Computed values

InAlBSb3 (space group Imm2) was studied in PET-MAD-S 1.6 (machine-learned potential) (remark: without LO-TO splitting), where its top zone-centre optical mode equals 495 cm^-1.
Within GGA-PBEsol, tetragonal Ir2AuZn3 (space group P4/mmm) (remark: without LO-TO splitting) is found to have a top zone-centre optical mode of 228 cm^-1.
HgZnSe2 (space group I-42d) was studied in MACE-MPA-0 (machine-learned potential) (remark: without LO-TO splitting), where its top zone-centre optical mode equals 195 cm^-1.
BaSr2Pd2 (space group Cmc21) was studied in GGA-PBEsol (remark: without LO-TO splitting), where its top zone-centre optical mode equals 128 cm^-1.
Within SevenNet-l3i5 (machine-learned potential), Mg4MnPd5 (space group P4/mmm) (remark: not the ground state; without LO-TO splitting) is found to have a top zone-centre optical mode of 289 cm^-1.
tetragonal GdCr2Si2 (space group I4/mmm) was studied in PET-OMat-S (machine-learned potential) (remark: without LO-TO splitting), where its top zone-centre optical mode equals 393 cm^-1.
trigonal PdNi2InSb (space group P3m1) was studied in PET-OMat-S (machine-learned potential) (remark: without LO-TO splitting), where its top zone-centre optical mode equals 259 cm^-1.
Hf4CuZn3 (space group P4/mmm) was studied in PET-OMAD-S (machine-learned potential) (remark: without LO-TO splitting), where its top zone-centre optical mode equals 173 cm^-1.
rhombohedral Mg4CdTe5 (space group R3m) was studied in GGA-PBEsol (remark: without LO-TO splitting), where its top zone-centre optical mode equals 277 cm^-1.
Sr2PdIn2Sn4 (space group I4/mmm) was studied in SevenNet-l3i5 (machine-learned potential) (remark: without LO-TO splitting), where its top zone-centre optical mode equals 185 cm^-1.
AuNbS3 (space group P21/m) was studied in rVV10 (remark: without LO-TO splitting), where its top zone-centre optical mode equals 414 cm^-1.
Within GGA-PBEsol, tetragonal Mn2FeB2 (space group P4/mbm) (remark: without LO-TO splitting) is found to have a top zone-centre optical mode of 739 cm^-1.
rhombohedral Ag2RuBr6 (space group R-3) was studied in BEEF-vdW (remark: without LO-TO splitting), where its top zone-centre optical mode equals 211 cm^-1.
hexagonal NbPtGe (space group P-6m2) was studied in SevenNet-l3i5 (machine-learned potential) (remark: without LO-TO splitting), where its top zone-centre optical mode equals 232 cm^-1.
monoclinic MnAu6Ag2 (space group C2/m) was studied in PET-OMat-S (machine-learned potential) (remark: without LO-TO splitting), where its top zone-centre optical mode equals 149 cm^-1.
Within rVV10, triclinic BaV2F12 (space group P1) (remark: without LO-TO splitting) is found to have a top zone-centre optical mode of 754 cm^-1.
trigonal Ir2Rh7 (space group P-31m) was studied in GGA-PBEsol (remark: without LO-TO splitting), where its top zone-centre optical mode equals 234 cm^-1.
Within GGA-PBEsol, V3Cr3Ge2 (space group R32) (remark: without LO-TO splitting) is found to have a top zone-centre optical mode of 322 cm^-1.
cubic TiRuRhIn (space group F-43m) was studied in GGA-PBEsol (remark: without LO-TO splitting), where its top zone-centre optical mode equals 215 cm^-1.
Within PET-OMat-S (machine-learned potential), SrGeN2 (space group I-42d) (remark: without LO-TO splitting) is found to have a top zone-centre optical mode of 730 cm^-1.
Within GGA-PBEsol, orthorhombic Ti6MoCo5 (space group Cmmm) (remark: without LO-TO splitting) is found to have a top zone-centre optical mode of 344 cm^-1.
Co2Cu5 (space group C2/m) was studied in PET-OMat-S (machine-learned potential) (remark: without LO-TO splitting), where its top zone-centre optical mode equals 260 cm^-1.
Pt5Al (space group C2/m) was studied in SevenNet-l3i5 (machine-learned potential) (remark: without LO-TO splitting), where its top zone-centre optical mode equals 306 cm^-1.
monoclinic La6PS5 (space group C2/m) was studied in PET-MAD-S 1.6 (machine-learned potential) (remark: without LO-TO splitting), where its top zone-centre optical mode equals 270 cm^-1.
Within PET-MAD-S 1.6 (machine-learned potential), orthorhombic NbReS2Te2 (space group Imm2) (remark: without LO-TO splitting) is found to have a top zone-centre optical mode of 389 cm^-1.
Within MACE-MPA-0 (machine-learned potential), tetragonal ScZrBi (space group P4/nmm) (remark: without LO-TO splitting) is found to have a top zone-centre optical mode of 200 cm^-1.
Within PET-OMat-S (machine-learned potential), CsRb4I5 (space group Immm) (remark: without LO-TO splitting) is found to have a top zone-centre optical mode of 79 cm^-1.
Within PET-OMat-S (machine-learned potential), RhCu2Al3 (space group P-3m1) (remark: without LO-TO splitting) is found to have a top zone-centre optical mode of 308 cm^-1.
Within rVV10, monoclinic CoPtSe4 (space group P2/m) (remark: without LO-TO splitting) is found to have a top zone-centre optical mode of 255 cm^-1.
Sc2FeCo3 (space group P63/mmc) was studied in GGA-PBEsol (remark: without LO-TO splitting), where its top zone-centre optical mode equals 319 cm^-1.
BPSe4 (space group I-4) was studied in PET-OMat-S (machine-learned potential) (remark: without LO-TO splitting), where its top zone-centre optical mode equals 582 cm^-1.
Nb2VSi2 (space group P4/mbm) was studied in PET-OMat-S (machine-learned potential) (remark: without LO-TO splitting), where its top zone-centre optical mode equals 478 cm^-1.